First-principles data

C₄S₆ (P2₁/c), at 6 gigapascals by rVV10 -> volume 15 Å³/atom
GaB₄As₃PSb (P1), (100) in-plane biaxial strain of +1% by LAK -> calculated smallest direct gap 2.345 eV
Ge₂Sn₄Se₅Te (P3m1), under +1.5% shear between [1-100] and [11-20] by r²SCAN -> energy relative to the unstrained cell 0.566 meV/atom, shear stress 0.446 GPa
Hf₃Rh₂PdAl₃ (P-62m) by PET-OMat-S (machine-learned potential) (remark: without LO-TO splitting) -> top optical phonon 316 cm-1
In₂Ga₄Te₅Se (Cm) by OFR2 -> hole mass (harmonic mean over directions) 0.387 m_e
CH₃F₂NOS (P-1), at 0.5 gigapascals by HSE06+D3 -> volume 11 Å³/atom
Mn2HgS2Te (I-4m2) by PET-OMat-S (machine-learned potential) (remark: not the ground state) -> shear modulus (Hill average) 11.58 GPa, Young's modulus (Hill average) 31.97 GPa, elastic constant C11 63.35 GPa, elastic constant C12 29.00 GPa, elastic constant C13 40.95 GPa, elastic constant C33 53.44 GPa
C₂H₂Cl₄ (P2₁/c), at 1 gigapascals by r2SCAN+D3(BJ) -> volume 16 Å³/atom
Fe₇Pd (Pmmm) by rVV10 -> magnetocrystalline anisotropy per volume (positive for an easy axis) 0.180 MJ/m³, orbital moment of the most magnetic element 0.063 μB, Poisson's ratio (Hill average) 0.323, longitudinal speed of sound in a polycrystal 5.484 km/s, transverse speed of sound in a polycrystal 2.806 km/s, elastic Debye temperature 403.9 K
Zr₂WRu₃Si₃ (Amm2) by r²SCAN -> energy of formation -0.7 eV/atom
CrRuIrGa (R3m), +2% uniaxial strain along [1-100], other dimensions held by GGA-PBEsol -> largest spin moment on one atom 2.196 μB, energy relative to the unstrained cell 7.103 meV/atom, uniaxial stress, positive in tension 8.327 GPa
Y₆Rh₂Al₅SnGe₄ (Amm2) by SevenNet-l3i5 (machine-learned potential) -> lowest optical phonon at the zone centre (negative if imaginary) 92.50 cm⁻¹